First-principles data

Formula & Space group & Case & Theory & Remark & Result \\
\hline
NbW & Cmme & (010) surface, 6.9 Å film & DFT (LDA) & - & DOS within ~0.2 eV of E$_F$ 0.999 states/eV per atom \\
Sn$_2$Zn$_2$Ba & P4/nmm & (100) surface plane, t$_{film}$ = 4.7 Å & DFT-PBEsol & - & DOS within ~0.2 eV of E$_F$ 0.391 states/eV per atom \\
CuAu$_2$Pt$_3$ & - & (100) surface slab, thickness t ≈ 9 Å (ordered-cell indices), Ni substitution at the outermost Au sites & DFT-PBEsol & doubtful & DOS within ~0.2 eV of E$_F$ 1.222 states/eV per atom \\
CoNiCu & Imm2 & (100) surface, 6.2 Å film & DFT-PBEsol & - & DOS within ~0.2 eV of E$_F$ 1.305 states/eV per atom; spin polarisation near the Fermi level -72.62 %; maximum local spin moment 1.832 Bohr magnetons \\
MnCaSi & P4/nmm & (100) surface plane, t$_{film}$ = 3.9 Å & DFT-PBE & - & DOS within ~0.2 eV of E$_F$ 0.863 states/eV per atom; spin polarisation near the Fermi level -15.00 %; maximum local spin moment 3.120 Bohr magnetons \\
HfNb2VC4 & R3m & (11-20) surface, 4.7 Å film & DFT-r2SCAN & - & DOS within ~0.2 eV of E$_F$ 0.443 states/eV per atom \\
AlAuTe$_2$ & P3m1 & - & DFT-PBEsol & - & DOS within ~0.2 eV of E$_F$ 0.273 states/eV per atom; average electron speed at the Fermi level 3.216 10⁵ m/s \\
In$_2$PAs & R$\bar{3}$m & - & DFT (LDA) & - & DOS within ~0.2 eV of E$_F$ 0.527 states/eV per atom; average electron speed at the Fermi level 7.435 10⁵ m/s \\
WAs$_2$ & C2/m & (100) surface plane, t$_{film}$ = 4.0 Å & DFT-PBE & - & DOS within ~0.2 eV of E$_F$ 0.615 states/eV per atom \\
AgPtSr$_2$As$_2$ & P$\bar{6}$m2 & (11$\bar{2}$0) surface plane, t$_{film}$ = 4.3 Å & DFT-PBEsol & - & DOS within ~0.2 eV of E$_F$ 0.334 states/eV per atom \\
orthorhombic PtSi & Pnma & - & optB88-vdW & - & DOS within ~0.2 eV of E$_F$ 0.245 states/eV per atom \\
Ga$_2$Y & - & (11$\bar{2}$0) surface slab, approx. thickness 13 Å, Li instead of the outermost Ga & DFT-r2SCAN & - & DOS within ~0.2 eV of E$_F$ 0.728 states/eV per atom \\
Al$_4$WTi & Amm2 & (010) surface plane, t$_{film}$ = 9.6 Å & DFT-PBE & - & DOS within ~0.2 eV of E$_F$ 0.665 states/eV per atom \\
B20 MnSi & P2$_1$3 & (001) surface plane, t$_{film}$ = 6.7 Å & WC & - & DOS within ~0.2 eV of E$_F$ 0.578 states/eV per atom; spin polarisation near the Fermi level -37.26 %; maximum local spin moment 2.930 Bohr magnetons \\
TiHfN$_2$ & Pmmn & - & rev-vdW-DF2 & - & DOS within ~0.2 eV of E$_F$ 0.361 states/eV per atom \\
TiGe$_2$ & - & (010) surface slab, thickness t ≈ 11 Å & DFT (LDA) & - & DOS within ~0.2 eV of E$_F$ 0.536 states/eV per atom \\